Calculations on a complex of a Cu interstitial defect and Sr replacing Hf (Cu_i–Sr_Hf) in monoclinic hafnium dioxide (P2_1/c) (charge +2, spin 1/2, about C1 symmetry, nucleus: Sr with 7 O at 2.28 to 2.53 Å, part of the defect, 2.37 Å from the atom with the most spin) with DD-PBE0 on HSE06 geometries yield a CQ(⁸⁷Sr) of -85.4 MHz and an integrated spin magnetization in the atom's Voronoi volume of 0.019 electrons.

Calculations on an O atom (bonded to 2 In and 1 Ga; 3.48 Å from the defect) at an O vacancy (charge 0; the missing O was bonded to 2 Ga and 1 Zn; nearest metals Ga at 1.5 Å, Ga at 1.6 Å, Zn at 2.2 Å, Zn at 3.6 Å and Zn at 3.6 Å) in amorphous In-Ga-Zn oxide (In:Ga:Zn = 1:4:1) with LAK on r2SCAN geometries (remark: such values missed their lab check; a learned potential made the glass) yield a ¹⁷O quadrupolar coupling constant C_Q of 5.00 MHz.

With PBEsol ΔSCF on r2SCAN+rVV10 geometries, we obtain for a surface Zr atom (bonded to 6 O, and to N of the adsorbate; 0.9 Å below the adsorbate-free surface's top heavy atom; one of 2 alike) beside intact adsorbed Sn(NMe2)4 on bare monoclinic ZrO2(-111) (coverage 0.75 per nm²) (remark: its lab check passed, but had no case like this; less sure, as electrons probably drifted into a level that the hole pulls down; less sure for a transition metal in a compound) a ΔEB(Zr 3d5/2) relative to the substrate line of -0.29 eV.

Calculations on an O atom (bonded to 3 Al at 1.78 to 1.93 Å; 2.3 Å from the defect's centre; 4.6 Å into the amorphous Al2O3 from the other interface) at an O vacancy (charge 0; 5.4 Å into the amorphous Al2O3 from the interface) in a stack of Al2O3 (amorphous) on Ga2O3(-201) (β phase) with r2SCAN ΔSCF on HSE06 geometries (remark: atoms' shifts narrowly missed their lab check; one small model of the interface; the glass has partly ordered) yield a ΔEB(O 1s) relative to the same atom in the defect-free system of -0.52 eV.

Calculations on the etch step (*O)SiF3 + Cl2(g) → *OCl + SiClF3(g) (Cl2 breaking the last Si-O back bond; once the site has reacted with 2 HF) on am-SiO2 with 4.1 F per nm² of surface (initial bond lengths at one Si site: Si–F 1.56, 1.57, 1.57 Å, Si–O 1.60 Å, cell area 1.45 nm²) with r2SCAN+rVV10 (remark: one patch of a glass that a learned potential made; one site of one small amorphous model; the surface is metastable, as it has a lower form) yield a Bader charge of the reacting O atom in the activated complex of -1.24 e and a Bader charge of the reacting Si atom in the activated complex of 3.32 e.

With PBEsol (partly with r2SCAN force constants) + T-matrix and Boltzmann transport, we obtain for Fe on In's site in ZnInGaO4 (R3m) (ordered model, charge +1, 4 unpaired electrons, no free-carrier scattering, averaged over directions) (remark: the same calculation in r2SCAN missed its lab check on dopants that give free carriers; the defect's scattering is probably a little low; leaves out scattering by the defect's spin or reorientation; the change in the bonds probably reaches beyond the atoms calculated; the real, disordered material conducts heat much less well) a lattice thermal conductivity (LTC) with 1 × 10^17 defects/cm^3 at T = 300 K of 22.7 W/(m K), a κph (T = 300 K, n_def = 1 × 10¹⁸ cm⁻³) of 22.6 W/(m K), a κL at 300 K with 1 × 10¹⁹ defects/cm³ of 21.8 W/(m K), a lattice thermal conductivity at 300 K for a defect concentration of 1 × 10²⁰ cm⁻³ of 17.2 W/(m K) and a kL (300 K, defect conc. 1e21 cm⁻³) of 8.96 W/(m K).

With r2SCAN+rVV10, we obtain for the reaction Zr-O + HBr → Zr-Br + H-O of one molecule with one Zr-O bond in Zr2Al2O7 with an amorphous structure (reaction at one typical 2.17 Å bond, where the attacked Zr has 8 O ligands and the departing O binds 1 Al and 2 Zr at 97° and 112° to that bond) (remark: this method missed its lab check on reaction energies; a learned potential made the glass; other bonds change too; the search is unsure in glasses with a metal; the molecule splits at another bond first; the attacked bond doesn't fully break) a reaction energy relative to the gas-phase molecule and the pristine glass (negative = exothermic) of 2.38 eV.

Calculations on the encounter complex in the gas-phase protolytic reaction of HfF4 with CH3CH2OH yielding Hf(CH3CH2O)F3 and HF (calculated as a singlet) with r2SCAN-D4//ωB97X-D3(BJ) (remark: not checked against measurements) yield a ΔH_298 with respect to the isolated reactants of -90.4 kJ mol⁻¹.